Sr2CrOsO6 (space group Pmma) | r2SCAN+U | mass density: 7.15 g cm⁻³ | energy relative to competing phases: 28 meV/atom
RbBrF6 (space group R-3m, rhombohedral) | r2SCAN | mass density: 3.50 g cm⁻³
H2SO4 (space group C2/c, monoclinic) | r2SCAN | mass density: 2.09 g cm⁻³ | energy relative to competing phases: -32 meV/atom
NpOCl4 (space group I4/m, tetragonal) | r2SCAN+rVV10 | mass density: 4.22 g cm⁻³ | energy relative to competing phases: 25 meV/atom | cohesive energy of the solid: 4.11 eV atom⁻¹
SnHf2O6 (space group P2_1/c, monoclinic) | r2SCAN | mass density: 8.65 g cm⁻³ | energy relative to competing phases: 33 meV/atom | cohesive energy of the solid: 6.79 eV atom⁻¹
Pt2LuSi (space group Pnma, orthorhombic) | r2SCAN | mass density: 14.63 g cm⁻³ | energy relative to competing phases: -21 meV/atom | cohesive energy of the solid: 6.33 eV atom⁻¹ | electronic density of states at the Fermi level N(E_F): 0.34 per eV per atom
Au3Pd4Tb (space group I4/mmm, tetragonal) | r2SCAN | mass density: 14.37 g cm⁻³ | energy relative to competing phases: 20 meV/atom | electronic density of states at the Fermi level N(E_F): 0.35 per eV per atom
VCu3Se4 (space group I-42m, tetragonal) | PBE | mass density: 5.43 g cm⁻³ | cohesive energy of the solid: 3.63 eV atom⁻¹ | electronic density of states at the Fermi level N(E_F): 0.17 per eV per atom
Ti3O (space group Immm) | r2SCAN | mass density: 4.89 g cm⁻³ | energy relative to competing phases: 96 meV/atom | cohesive energy of the solid: 5.66 eV atom⁻¹ | electronic density of states at the Fermi level N(E_F): 0.76 per eV per atom
CaO2 (space group Pa-3, cubic), no spin | PBE | mass density: 2.94 g cm⁻³ | cohesive energy of the solid: 4.65 eV atom⁻¹ [experiment: CaO2 (I4/mmm): density = 3.23 g/cm³]
MoV3SiB4 (space group Pmmn, orthorhombic) | PBE | mass density: 6.06 g cm⁻³ | energy relative to competing phases: 69 meV/atom | cohesive energy of the solid: 6.46 eV atom⁻¹ | electronic density of states at the Fermi level N(E_F): 0.32 per eV per atom
Hf5In2O13 (space group P1, triclinic) | PBE | mass density: 9.27 g cm⁻³ | energy relative to competing phases: 63 meV/atom | cohesive energy of the solid: 6.79 eV atom⁻¹
GaMgY (space group P-62m, hexagonal) | PBE | mass density: 4.46 g cm⁻³ | energy relative to competing phases: -43 meV/atom | cohesive energy of the solid: 3.29 eV atom⁻¹ | electronic density of states at the Fermi level N(E_F): 0.14 per eV per atom
LaCl3 (space group P6_3/mmc, hexagonal) | r2SCAN+rVV10 | mass density: 3.13 g cm⁻³ | energy relative to competing phases: 228 meV/atom | cohesive energy of the solid: 4.68 eV atom⁻¹ [experiment: LaCl3 (P63/m): density = 3.86 g/cm³ (single crystal), cohesive energy = 4.84 eV per atom (heats of formation)]
Ni4KTe4 (space group I4/mmm, tetragonal) | r2SCAN+rVV10 | mass density: 6.50 g cm⁻³ | energy relative to competing phases: 51 meV/atom | cohesive energy of the solid: 3.71 eV atom⁻¹ | electronic density of states at the Fermi level N(E_F): 0.55 per eV per atom
InBa2SbO6 (space group Fm-3m, cubic) | PBE | mass density: 6.85 g cm⁻³ | energy relative to competing phases: -30 meV/atom | cohesive energy of the solid: 4.85 eV atom⁻¹ [experiment: InBa2SbO6 (tetragonal): density = 7.33 g/cm³]
AcOI (space group Pnma) | PBE | mass density: 6.65 g cm⁻³ | energy relative to competing phases: 161 meV/atom | cohesive energy of the solid: 5.32 eV atom⁻¹
Rb2Ca2O13 (space group Pm, monoclinic) | r2SCAN | mass density: 3.01 g cm⁻³ | energy relative to competing phases: 48 meV/atom | cohesive energy of the solid: 3.56 eV atom⁻¹
MnCoPN3 (space group Cm, monoclinic) | r2SCAN+rVV10 | mass density: 4.93 g cm⁻³ | energy relative to competing phases: 8 meV/atom | cohesive energy of the solid: 4.90 eV atom⁻¹
ZnNaPO4 (space group P2_1/c, monoclinic) | r2SCAN | mass density: 3.64 g cm⁻³ | energy relative to competing phases: 42 meV/atom | cohesive energy of the solid: 4.70 eV atom⁻¹
RbNa2BO3 (space group Pmmn) | r2SCAN | mass density: 3.04 g cm⁻³ | energy relative to competing phases: 81 meV/atom | cohesive energy of the solid: 4.58 eV atom⁻¹
PdK2O3 (space group C2/m, monoclinic) | PBE | mass density: 4.41 g cm⁻³ | energy relative to competing phases: 114 meV/atom | cohesive energy of the solid: 3.35 eV atom⁻¹ [experiment: PdK2O3 (orthorhombic): density = 3.6 g/cm³ (single crystal, X-ray density, X-ray diffraction)]
FeNbSi (space group Pnma, orthorhombic) | r2SCAN | mass density: 7.06 g cm⁻³ | energy relative to competing phases: -72 meV/atom | cohesive energy of the solid: 5.82 eV atom⁻¹ | electronic density of states at the Fermi level N(E_F): 0.59 per eV per atom
monoclinic KClO3 (space group P21/m) | r2SCAN | mass density: 2.39 g cm⁻³ | energy relative to competing phases: 105 meV/atom | cohesive energy of the solid: 2.94 eV atom⁻¹ [experiment: density = 2.3 g/cm³ (293 K, printed as specific gravity)]
Ru4VGdSi3 (space group P4/nmm, tetragonal) | r2SCAN | mass density: 8.59 g cm⁻³ | energy relative to competing phases: -30 meV/atom | cohesive energy of the solid: 6.16 eV atom⁻¹ | electronic density of states at the Fermi level N(E_F): 0.18 per eV per atom
HfSi (space group Fm-3m, cubic) | PBE | mass density: 8.93 g cm⁻³ | energy relative to competing phases: 251 meV/atom | cohesive energy of the solid: 6.05 eV atom⁻¹ | electronic density of states at the Fermi level N(E_F): 0.25 per eV per atom [experiment: HfSi (Pnma): density = 10.28 g/cm³ (X-ray)]
Pt2Co2V (space group R-3m, rhombohedral) | r2SCAN | mass density: 14.00 g cm⁻³ | energy relative to competing phases: 214 meV/atom | cohesive energy of the solid: 5.25 eV atom⁻¹ | electronic density of states at the Fermi level N(E_F): 0.70 per eV per atom
AlCsTe2 (space group I4/mcm, tetragonal) | r2SCAN+rVV10 | mass density: 4.72 g cm⁻³ | energy relative to competing phases: 20 meV/atom | cohesive energy of the solid: 3.36 eV atom⁻¹
BiCaKI6 (space group P312, trigonal) | vdW-DF-cx | mass density: 4.53 g cm⁻³ | energy relative to competing phases: 89 meV/atom
K3Pt4Au2 (space group Imma) | r2SCAN | mass density: 11.74 g cm⁻³ | energy relative to competing phases: 3 meV/atom | cohesive energy of the solid: 3.88 eV atom⁻¹ | electronic density of states at the Fermi level N(E_F): 0.27 per eV per atom
OsCaRbO4 (space group P4/nmm, tetragonal) | r2SCAN | mass density: 6.35 g cm⁻³ | cohesive energy of the solid: 5.11 eV atom⁻¹
Mn2BaGe2 (space group I4/mmm, tetragonal) | r2SCAN | mass density: 5.94 g cm⁻³ | energy relative to competing phases: -61 meV/atom | cohesive energy of the solid: 3.74 eV atom⁻¹ | electronic density of states at the Fermi level N(E_F): 0.18 per eV per atom